The (10-10) surface of NaN3 in R-3m (5.3 Å film) was studied in PET-OMat-S (machine-learned potential), where its surface energy equals 0.4 J m-2.